acetone adsorbed on bare monoclinic HfO2(-111), coverage 0.76 per nm², intact
functional: r²SCAN+rVV10
remark: a bond of the surface opens
shortest bond from adsorbate O to surface Hf: 1.97 Å
shortest bond from adsorbate C to surface O: 1.47 Å
largest change in C-O bond length on adsorption: 0.163 Å
largest change in C-C bond length on adsorption: 0.014 Å